* magnesium scandium rhodium oxide MgScRhO4 in Imma, no. 74, (001) face, half a layer of Mg termination above Sc2O4, from the bulk band edges: hybrid DFT (HSE06) IP 4.9 eV